DFT results

C2H4 adsorbed on Al-terminated Ni2Al3(10-11)
functional: RPBE//rev-vdW-DF2
remark: the same calculation in rev-vdW-DF2 missed its lab check on binding energies
harmonic free energy of adsorption at 10 Pa (200 °C): 0.04 eV
harmonic free energy of adsorption at 10 Pa (300 °C): 0.29 eV
harmonic free energy of adsorption at 10 Pa (400 °C): 0.53 eV

Al(CH₃CH(CH₂)CH₃)F₂ on the Al-terminated NiAl(100) surface
functional: r²SCAN+rVV10//rev-vdW-DF2
remark: the same calculation in rev-vdW-DF2 missed its lab check on binding energies
harmonic free energy of adsorption at 10 Pa (200 °C): -1.60 eV
harmonic free energy of adsorption at 10 Pa (300 °C): -1.32 eV
harmonic free energy of adsorption at 10 Pa (400 °C): -1.04 eV

Al(acac)I2 adsorbed on Al/Cu-terminated θ-CuAl2(101), acac: acetylacetonate
functional: rev-vdW-DF2
remark: this method missed its lab check on binding energies; some starts fell apart, so it may be short-lived
harmonic free energy of adsorption at 10 Pa (200 °C): 0.40 eV
harmonic free energy of adsorption at 10 Pa (300 °C): 0.73 eV
harmonic free energy of adsorption at 10 Pa (400 °C): 1.05 eV